| formula | system | functional | remark | result |
|---|---|---|---|---|
| a bilayer of WSSe (Se-W-S from the bottom) on MoSSe (S-Mo-Se from the bottom) in AbA CbC stacking | sites lettered from the bottom, anions in capitals, strained to a common lattice | rev-vdW-DF2 | not checked against measurements; sensitive to the choice of valence shells | energy relative to AbA BaB stacking 29.79 meV per unit cell; interlayer spacing between the facing atomic planes 3.351 Å |
| bilayer of WSSe (S-W-Se from the bottom) on WSe2 midway between AbA BaB and AbA CbC stacking | site order bottom to top, uppercase = anion, coherently strained layers | r2SCAN+rVV10 | not checked against measurements | energy relative to AbA BaB stacking 21.44 meV per unit cell; interlayer spacing between the facing atomic planes 3.318 Å; electrostatic potential step (vacuum above minus below) 646.4 mV |
| bilayer of MoSSe (S-Mo-Se from the bottom) on MoSe2 midway between AbA BaB and AbA CbC stacking | site order bottom to top, uppercase = anion, coherently strained layers | rev-vdW-DF2 in Quantum ESPRESSO on VASP's geometries | not checked against measurements; sensitive to the choice of valence shells | energy relative to AbA BaB stacking 20.24 meV per unit cell |
| a bilayer of WSSe (S-W-Se from the bottom) on MoSe2 in AbA AcA stacking | sites lettered from the bottom, anions in capitals, strained to a common lattice | LDA | not checked against measurements | energy relative to AbA BaB stacking 70.96 meV per unit cell; interlayer spacing between the facing atomic planes 3.677 Å; electrostatic potential step (vacuum above minus below) 648.9 mV |
| bilayer of H-MoSTe (S-Mo-Te from the bottom) on MoSe2 midway between AbA BaB and AbA CbC stacking | site order bottom to top, uppercase = anion, coherently strained layers | rev-vdW-DF2 | not checked against measurements; sensitive to the choice of valence shells | energy relative to AbA BaB stacking 18.88 meV per unit cell; interlayer spacing between the facing atomic planes 3.169 Å |